Simulation summary

rocksalt lead telluride
functional: r²SCAN+rVV10 and r²SCAN
Raman scattering efficiency of the most intense mode: 0 ×10⁻⁹ per cm per sr
Raman scattering efficiency integrated over the whole spectrum: 0 ×10⁻⁹ per cm per sr
average electronic permittivity εel: 23.47
experiment: electronic permittivity 32.8 (low temperature)

beta-MgPd₃
functional: r²SCAN
Raman scattering efficiency of the most intense mode: 0 ×10⁻⁹ per cm per sr
Raman scattering efficiency integrated over the whole spectrum: 0 ×10⁻⁹ per cm per sr

tantalum monoxide (TaO) (Pm-3m)
functional: r²SCAN
Raman scattering efficiency of the most intense mode: 0 ×10⁻⁹ per cm per sr
Raman scattering efficiency integrated over the whole spectrum: 0 ×10⁻⁹ per cm per sr

FeIr₃ (Pm-3m)
functional: r²SCAN
Raman scattering efficiency of the most intense mode: 0 ×10⁻⁹ per cm per sr
Raman scattering efficiency integrated over the whole spectrum: 0 ×10⁻⁹ per cm per sr

antiperovskite tetramanganese nitride (Pm-3m)
functional: r²SCAN
Raman scattering efficiency of the most intense mode: 0 ×10⁻⁹ per cm per sr
Raman scattering efficiency integrated over the whole spectrum: 0 ×10⁻⁹ per cm per sr

Fe3ZnC (R-3m)
functional: r²SCAN
Raman scattering efficiency of the most intense mode: 0 ×10⁻⁹ per cm per sr
Raman scattering efficiency integrated over the whole spectrum: 0 ×10⁻⁹ per cm per sr

WN (Pm-3m)
functional: r²SCAN
Raman scattering efficiency of the most intense mode: 0 ×10⁻⁹ per cm per sr
Raman scattering efficiency integrated over the whole spectrum: 0 ×10⁻⁹ per cm per sr

Ni₇Pt (Fm-3m)
functional: r²SCAN
Raman scattering efficiency of the most intense mode: 0 ×10⁻⁹ per cm per sr
Raman scattering efficiency integrated over the whole spectrum: 0 ×10⁻⁹ per cm per sr

Cu3Au-type PdCu₃
functional: r²SCAN
Raman scattering efficiency of the most intense mode: 0 ×10⁻⁹ per cm per sr
Raman scattering efficiency integrated over the whole spectrum: 0 ×10⁻⁹ per cm per sr

L12-ordered CrPt₃
functional: r²SCAN
Raman scattering efficiency of the most intense mode: 0 ×10⁻⁹ per cm per sr
Raman scattering efficiency integrated over the whole spectrum: 0 ×10⁻⁹ per cm per sr

rocksalt zirconium carbide
functional: r²SCAN
Raman scattering efficiency of the most intense mode: 0 ×10⁻⁹ per cm per sr
Raman scattering efficiency integrated over the whole spectrum: 0 ×10⁻⁹ per cm per sr

CsCl-type YbRh
functional: r²SCAN
Raman scattering efficiency of the most intense mode: 0 ×10⁻⁹ per cm per sr
Raman scattering efficiency integrated over the whole spectrum: 0 ×10⁻⁹ per cm per sr

Cu3Si (Pm-3m)
functional: r²SCAN
Raman scattering efficiency of the most intense mode: 0 ×10⁻⁹ per cm per sr
Raman scattering efficiency integrated over the whole spectrum: 0 ×10⁻⁹ per cm per sr

L12 Ni₃Cu
functional: r²SCAN
Raman scattering efficiency of the most intense mode: 0 ×10⁻⁹ per cm per sr
Raman scattering efficiency integrated over the whole spectrum: 0 ×10⁻⁹ per cm per sr

PtCu7 (Fm-3m)
functional: r²SCAN
Raman scattering efficiency of the most intense mode: 0 ×10⁻⁹ per cm per sr
Raman scattering efficiency integrated over the whole spectrum: 0 ×10⁻⁹ per cm per sr

cubic aluminum fluoride
functional: r²SCAN
Raman scattering efficiency of the most intense mode: 0 ×10⁻⁹ per cm per sr
Raman scattering efficiency integrated over the whole spectrum: 0 ×10⁻⁹ per cm per sr
average electronic permittivity εel: 1.85

rocksalt manganese mononitride
functional: r²SCAN
Raman scattering efficiency of the most intense mode: 0 ×10⁻⁹ per cm per sr
Raman scattering efficiency integrated over the whole spectrum: 0 ×10⁻⁹ per cm per sr

Sc₃SnO (Pm-3m)
functional: r²SCAN
Raman scattering efficiency of the most intense mode: 0 ×10⁻⁹ per cm per sr
Raman scattering efficiency integrated over the whole spectrum: 0 ×10⁻⁹ per cm per sr

rocksalt barium oxide
functional: r²SCAN
Raman scattering efficiency of the most intense mode: 0 ×10⁻⁹ per cm per sr
Raman scattering efficiency integrated over the whole spectrum: 0 ×10⁻⁹ per cm per sr
average electronic permittivity εel: 3.88
experiment: electronic permittivity 3.83 (rocksalt)

manganese gallium nitride (Mn₃GaN) (Pm-3m)
functional: r²SCAN
Raman scattering efficiency of the most intense mode: 0 ×10⁻⁹ per cm per sr
Raman scattering efficiency integrated over the whole spectrum: 0 ×10⁻⁹ per cm per sr

L12 Ag₃In
functional: r²SCAN
Raman scattering efficiency of the most intense mode: 0 ×10⁻⁹ per cm per sr
Raman scattering efficiency integrated over the whole spectrum: 0 ×10⁻⁹ per cm per sr

rock-salt AgCl (Fm-3m)
functional: r²SCAN
Raman scattering efficiency of the most intense mode: 0 ×10⁻⁹ per cm per sr
Raman scattering efficiency integrated over the whole spectrum: 0 ×10⁻⁹ per cm per sr
average electronic permittivity εel: 4.52
experiment: electronic permittivity 4.01 (NaCl type)

Sc3ZnN (Pm-3m)
functional: r²SCAN
Raman scattering efficiency of the most intense mode: 0 ×10⁻⁹ per cm per sr
Raman scattering efficiency integrated over the whole spectrum: 0 ×10⁻⁹ per cm per sr